La7 Rh5 (#12) by r2SCAN meta-GGA -> ΔHf -0.69 eV atom⁻¹
Cl1 Sb1 Sr2 (#166) by r2SCAN meta-GGA -> ΔHf -1.81 eV atom⁻¹
Ca2LaSnN (P4/mmm) by HSE06 hybrid DFT -> ΔHf -1.05 eV atom⁻¹
WC-type HfS (P-6m2) by DFT (PBEsol) -> ΔHf -1.65 eV atom⁻¹
Ca7 O2 Sn3 (#65) by HSE06 hybrid DFT -> ΔHf -1.41 eV atom⁻¹
Be1 Cd3 S4 (#121) by r²SCAN+rVV10 -> ΔHf -0.87 eV atom⁻¹
B4 Cr1 Hf1 (#191) by r2SCAN meta-GGA -> ΔHf -0.69 eV atom⁻¹
Bi2 Mn1 Zr6 (#189) by r²SCAN+rVV10 -> ΔHf -0.36 eV atom⁻¹
GdIr3B2 (P6/mmm) by r2SCAN meta-GGA -> ΔHf -0.74 eV atom⁻¹
AgMg2GaS4 (I-42m) by r²SCAN+rVV10 -> ΔHf -1.13 eV atom⁻¹
stibioclaudetite (SbAsO3) (#14) by HSE06+D3 -> ΔHf -1.26 eV atom⁻¹
Ag13 Cd3 (#38) by r²SCAN+D4 -> ΔHf -0.04 eV atom⁻¹
BaZnSiO4 (P63) by r²SCAN+rVV10 -> ΔHf -2.83 eV atom⁻¹
N3 Rb1 (#123) by r²SCANh -> ΔHf -0.13 eV atom⁻¹; vs expt.: N3 Rb1 (I4/mcm): formation enthalpy -0.42 kJ/mol (298 K)
Bi2 Cs2 O5 (#1) by HSE06 hybrid DFT -> ΔHf -1.15 eV atom⁻¹
ZnTiNb2O8 (C2/c) by r²SCAN+rVV10 -> ΔHf -2.87 eV atom⁻¹
smirnite (Bi2O2(TeO3)) by r²SCANh -> ΔHf -1.24 eV atom⁻¹
ordered AgGa0.5Al0.5Te2 (#82) by HSE06 hybrid DFT -> ΔHf -0.45 eV atom⁻¹
Y3AlO6 (Cmc21) by r²SCANh -> ΔHf -3.76 eV atom⁻¹
Ga5 Mg5 Pd2 (#12) by r2SCAN meta-GGA -> ΔHf -0.37 eV atom⁻¹
Bi2 Li3 Y1 (#164) by r2SCAN meta-GGA -> ΔHf -0.81 eV atom⁻¹
ordered In1.5Al0.5O3 (#146) by r2SCAN meta-GGA -> ΔHf -2.15 eV atom⁻¹
Sc1 Zn12 (#139) by r2SCAN meta-GGA -> ΔHf -0.17 eV atom⁻¹
Fe1 O6 Sb1 V1 (#102) by r²SCAN+U -> ΔHf -1.96 eV atom⁻¹
β-VTeO4 (P21/c) by r2SCAN meta-GGA -> ΔHf -1.88 eV atom⁻¹
Mo4 O24 P5 (#9) by r²SCAN+rVV10 -> ΔHf -2.22 eV atom⁻¹
Cl1 Ge1 H3 (#36) by rev-vdW-DF2 -> ΔHf -0.21 eV atom⁻¹
PrPd3Sb2 (C2/m) by r2SCAN meta-GGA -> ΔHf -0.84 eV atom⁻¹
Ca9 O2 Sn3 (#164) by r2SCAN meta-GGA -> ΔHf -1.44 eV atom⁻¹
Br5 Ca4 Sb1 (#65) by r²SCAN+rVV10 -> ΔHf -2.01 eV atom⁻¹
ordered GaSe0.5S0.5 (#164) by r²SCAN+rVV10 -> ΔHf -0.71 eV atom⁻¹
Ir1 La4 Ni3 (#25) by r2SCAN meta-GGA -> ΔHf -0.41 eV atom⁻¹